Computed values

Within r2SCAN, Rb4RhO4 (space group I4/m, tetragonal) is found to have an E_f of -1.27 eV/atom. NbNi2Zn (space group P4/mmm, tetragonal) was studied in r2SCAN, where its E_f equals -0.22 eV/atom. Within r2SCAN, Y3Mg2RhIr2In (space group Amm2, orthorhombic) is found to have an E_f of -0.73 eV/atom. Within r2SCAN, ScAgAu2Ga2 (space group P-3m1, trigonal) is found to have an E_f of -0.46 eV/atom. Ni2Te3 (space group R-3m, rhombohedral) was studied in r2SCAN+rVV10, where its E_f equals -0.15 eV/atom. Within r2SCAN+rVV10, BiHgI (space group C2/m, monoclinic) is found to have an E_f of -0.21 eV/atom. TiMnAl (space group Amm2, orthorhombic) was studied in r2SCAN, where its E_f equals -0.30 eV/atom. CdBrCl (space group P3m1, trigonal) was studied in r2SCAN+rVV10, where its E_f equals -1.23 eV/atom. Within r2SCAN+rVV10, La4PTe2Se (space group P2/m, monoclinic) is found to have an E_f of -2.00 eV/atom. La3GaSi3 (space group Imm2, orthorhombic) was studied in r2SCAN, where its E_f equals -0.80 eV/atom. Within r2SCAN, K4BiIn3O8 (space group R-3m, rhombohedral) is found to have an E_f of -1.69 eV/atom. Cs2CoPt2Se4 (space group Fmmm, orthorhombic) was studied in r2SCAN+rVV10, where its E_f equals -0.76 eV/atom.